Computed values

Compound	Space group	System	Theory	Remark	Formation energy [eV/atom]	measured
SrVSbO$_6$	Cm, #8	-	GGA-PBEsol	-	-2.24	-
TlInTiF$_6$	Cm, #8	-	HSE	-	-2.84	-
SrLa$_2$Mg$_3$Pd$_6$Hg$_3$	F222, #22	-	GGA-PBEsol	-	-0.59	-
Rb2ScSbTe4	P2/m	-	PET-OMAD-S+D3(BJ) (machine-learned potential)	-	-0.87	-
tetragonal CaTiO3	I4/mcm	-	SCAN	doubtful: it includes the strain energy of another functional's geometry	-3.52	CaTiO3 (perovskite, Pnma): formation enthalpy -1661 kJ/mol, or -3.4423 eV/atom (298.15 K)
Ga2TeSe4	C2/m	-	DFT-LDA	-	-0.40	-
WFe5Al4	P4/mmm	-	HSE	doubtful: it includes the strain energy of another functional's geometry	-0.03	-
MoCo2Pt	I-4m2	-	HSE	doubtful: it includes the strain energy of another functional's geometry	-0.15	-
Ni$_4$ZnAl	C2/m, #12	-	PET-OMat-S (machine-learned potential)	-	-0.29	-
Cu2Sn2As3Sb	C2	-	PET-OMat-S (machine-learned potential)	-	0.01	-
SrNiCu$_2$	R-3m, #166	-	SCAN+rVV10	doubtful: it includes the strain energy of another functional's geometry	-0.03	-
HfTaCN	R-3m, #166	-	r²SCAN	-	-1.23	-
NiTa$_2$Se$_6$	C2/m, #12	sheet, 1L	r2SCAN+rVV10	doubtful: it includes the strain energy of another functional's geometry	-0.68	-
MoCo2Al	P4/mmm	-	HSE	doubtful: it includes the strain energy of another functional's geometry	0.01	-
ZnCd$_3$Hg$_6$S$_4$Te$_6$	Pm, #6	-	r²SCAN	-	-0.36	-
Ti$_2$GaN	R3m, #160	-	HSE	doubtful: it includes the strain energy of another functional's geometry	-1.27	-
W$_2$S$_2$SeTe	Cm, #8	-	DFT-LDA	doubtful: it includes the strain energy of another functional's geometry	-0.68	-
Ti$_2$Ni$_2$Al	P4/mbm, #127	-	MS-B86bl	doubtful: it includes the strain energy of another functional's geometry	-0.54	-
Pt$_8$CuAg$_3$	P-4m2, #115	-	r²SCAN	doubtful: it includes the strain energy of another functional's geometry	0.05	-
KRhSeS	C2/m	-	SOGGA	-	-0.74	-
HfCoSi	Pnma	-	HSE	doubtful: it includes the strain energy of another functional's geometry	-0.71	-
Pt$_3$S$_2$Te$_4$	-	sheet	SCAN	doubtful: it includes the strain energy of another functional's geometry	-0.45	-
Sc$_2$Rh$_4$ZnAgB	I4mm, #107	-	r2SCAN+rVV10	doubtful: it includes the strain energy of another functional's geometry	-0.69	-
Mn2FeCo	I-4m2	-	SevenNet-0 (machine-learned potential)	-	0.00	-
La3LuNi4Sn2	Amm2	-	MS0	doubtful: it includes the strain energy of another functional's geometry	-0.52	-
CaY$_2$O$_2$	I4/mmm, #139	-	DFT-LDA	doubtful: it includes the strain energy of another functional's geometry	-2.52	-
Nb$_5$V$_3$C$_3$N$_5$	P3m1, #156	-	HSE	-	-0.85	-
TaVO$_5$	Pnma, #62	-	r2SCAN+D3(BJ)	-	-2.81	-
AlB2-type chromium diboride	P6/mmm, #191	-	PET-OMat-S (machine-learned potential)	-	-0.34	formation enthalpy -31 kcal/mol (C32, hexagonal)
In$_3$LaY$_2$Ga$_3$	Amm2, #38	-	r²SCAN	-	-0.62	-
Ta$_2$PdAl$_3$	P6$_3$/mmc, #194	-	HSE	doubtful: it includes the strain energy of another functional's geometry	-0.63	-
Ca$_4$PBr$_5$	C2/m, #12	-	HSE	-	-2.07	-